Task: estimate the HSE06-D3(BJ) on r2SCAN+rVV10 geometries result for a parallel bilayer of ZrS2 on GaSe in AbbA CaB stacking (sites lettered from the bottom, anions in capitals, strained to a common lattice) (remark: not checked against measurements).
Answer: dipole potential step (upper vacuum relative to lower vacuum) 19.1 mV

Q: What does r2SCAN+rVV10 give for an individual C atom on the (110) surface of Mo (remark: not checked against measurements)?
A: The energy of adsorption from the free atom (negative for stable adsorption) is -7.905 eV.

Q: What does rev-vdW-DF2//r2SCAN+rVV10 give for Mo(CO)6 adsorbed on a full inhibitor layer of bis(dimethylamino)dimethylsilane (bound by SiMe2(NMe2)2 + H* → SiC4H12N* + C2H7N; 2.1 per nm²), less one molecule per cell, on amorphous SiO2 with 4.1 OH per nm² (1.45 nm² cell) (remark: not checked against measurements; one patch of a glass that a learned potential made; the reference layer relaxed to a lower form; the slab has a lower form)?
A: The molecular E_ads, negative for exothermic adsorption is -0.50 eV.

Q: What does ωB97X-D3(BJ) give for gaseous SbH2F⁻ (doublet, anion of: fluorodihydridoantimony)?
A: The harmonic vibrational wavenumber (mode 1 of 6, in increasing order) is 296 cm-1, the harmonic vibrational wavenumber (mode 2 of 6, in increasing order) is 303 cm-1, the harmonic vibrational wavenumber (mode 3 of 6, in increasing order) is 503 cm-1, the harmonic vibrational wavenumber (mode 4 of 6, in increasing order) is 908 cm-1, the harmonic vibrational wavenumber (mode 5 of 6, in increasing order) is 1538 cm-1 and the harmonic vibrational wavenumber (mode 6 of 6, in increasing order) is 1927 cm-1.